Simulation summary

Compound & Symmetry & Case & Theory & Result \\
\hline
1T-platinum(IV) selenide & - & +3% biaxial strain in the (0001) plane & PBE+D3(BJ) & lattice strain perpendicular to the (0001) planes -3.822 % \\
TaSi3C4 & Pm, No. 6 & at 3 GPa & GFN1-xTB (tight binding) & electronic DOS in a window of about ±0.2 eV centered on the Fermi energy 0.346 states/eV per atom \\
TaRuN2 & P3m1 & on the lattice of TaNbN2 & PBE & electronic DOS in a window of about ±0.2 eV centered on the Fermi energy 0.636 states/eV per atom; average Fermi velocity 3.106 10⁵ m/s \\
Cs2In2Br3F3 & R3m, No. 160 & +3.6% biaxial strain in the (0001) plane & PET-OMat-S (machine-learned potential) & energy relative to the unstrained structure 5.956 meV per atom; average in-plane normal stress (+ tensile, − compressive) 0.805 GPa \\